Simulation summary

[vdW-DF-cx] WReO6 [P4/mmm], at 3 GPa: average volume per atom = 13 Å3/atom
[DFT (PBEsol)] BAl2PAs2 [Imm2]: average electron effective mass = 0.34 m_e
[BLYP] trigonal B₂NP [P3m1], ε_[11̄00] = +1%, uniaxial: strain energy per atom = 0.849 meV per atom, applied uniaxial stress (σ > 0 for tension) = 3.065 GPa
[EAM (force field)] W7Mo [P-4m2], -2% uniaxial strain along [110]: average volume per atom = 16 Å3/atom
[PET-MAD-S 1.6 (machine-learned potential)] orthorhombic ordered GaP₀.₂₅As₀.₇₅ [Pmm2]: K0 = 66 GPa
[DFT (PBEsol)] Ru3Pt [Pm-3m], on the lattice of Fe3Pt: elastic stiffness c44 = 366.6 GPa, ν_VRH = 0.272, longitudinal wave velocity of the polycrystalline aggregate = 7.449 km s⁻¹, polycrystalline transverse sound velocity = 4.171 km s⁻¹, Debye temperature from elastic constants = 597.4 K
[DFT (PBE)] monoclinic VYMg₂O₆ [Cc]: average volume per atom = 13 Å3/atom
[GFN1-xTB (tight binding)] WSSe [P-6m2], +4.5% biaxial strain in the (0001) plane: strain energy per atom = 45.70 meV per atom, average in-plane normal stress (+ tensile, − compressive) = 8.484 GPa
[PBE+D2] γ-CuI [F-43m]: total-energy difference E − E_P3̄m1 = 8.28 meV per atom
[DFT (PBEsol)] rhombohedral Co₃Pd₂Si₁₀ [R3̄m]: DOS within ~0.4 eV of EF = 0.250 states/eV per atom
[DFT (PBEsol)] tetragonal WTiTe₈ [P422], biaxially strained by -1.2% in the (001) plane: strain along the (001) plane normal = 0.305 %
[MACE-MPA-0 (machine-learned potential)] BaPbZr2O6 [Pm]: average volume per atom = 15 Å3/atom